Calculated properties

hydroxyl-terminated hexagonal La2O3(0001) with a surface OH density of 10.0 nm⁻², surface O atom (bonded to H and 2 La, and to Ta of the adsorbate; donating an H bond to O; 0.1 Å below the adsorbate-free surface's top heavy atom) beside the adsorbed product of the step O-H* + O-Ta(NMe2)4* → (O)2Ta(NMe2)3* + HNMe2 (earlier: Ta(NMe2)5 binds at O-H and loses NMe2 as HNMe2), coverage 0.83 × 10¹⁴ cm⁻² / r2SCAN on r2SCAN+rVV10 geometries (remark: one of several forms of this termination; the surface is metastable, as it has a lower form; the product may have lower forms) / Bader charge of O (ground state) -1.34 e
α-cristobalite SiO2(101) with 2.4 OSiMe3 and 2.4 OH per nm², surface O atom (bonded to H and Si, and to Sn of the adsorbate; 3.3 Å below the adsorbate-free surface's top heavy atom) beside intact adsorbed SnCl4, coverage 0.61 per nm² / r2SCAN on r2SCAN+rVV10 geometries (remark: one of several forms of this termination) / Bader charge of O (ground state) -1.47 e / Bader charge of O (with the core hole, counting its charge) -1.05 e
monoclinic HfO2 in P21/c, Sn on Hf's site next to Ti on Hf's site, charge 0, atom: O with 1 Sn at 2.02 Å, 1 Hf at 2.04 Å and 1 Ti at 2.05 Å, 2.0 Å from the defect / DFT (r2SCAN) / Bader charge of O (ground state) -1.24 e / change in the Bader charge of O (from the perfect crystal) 0.05 e